At the r²SCAN+rVV10 level, Ga4CdSb4Se (space group R3m) shows a modulus of elasticity in shear of 30 GPa and an E of 76 GPa. At the r²SCAN+rVV10 level, CdBaPF (space group P4/nmm) shows a modulus of elasticity in shear of 31 GPa and an E of 79 GPa.